DFT results

NpSe3 (Pm-3n, No. 223) was studied in r2SCAN+rVV10 (remark: the magnetic order is undecided), where its maximum local magnetic moment equals 3.11 μ_B, its μ0M equals 0.42 T, its absolute value of the spin polarization at EF equals 38 % and its FM stabilisation energy against the most favourable competing order equals 2.1 meV per magnetic atom.
Within r2SCAN+U, LiMnAlF6 (P312, No. 149) (remark: the magnetic order is undecided) is found to have a maximum local magnetic moment of 4.32 μ_B, a μ0M of 0.00 T and a FM stabilisation energy against the most favourable competing order of 0.0 meV per magnetic atom.
CsUTiTe5 (Pmma, No. 51) was studied in r2SCAN+rVV10 (remark: the magnetic order is undecided), where its maximum local magnetic moment equals 2.28 μ_B, its μ0M equals 0.00 T, its absolute value of the spin polarization at EF equals 0.0 % and its FM stabilisation energy against the most favourable competing order equals -1 meV per magnetic atom.
FeZrOF5 (Imma, No. 74) was studied in GGA-PBE, where its maximum local magnetic moment equals 3.31 μ_B, its μ0M equals 0.00 T and its FM stabilisation energy against the most favourable competing order equals -529 meV per magnetic atom.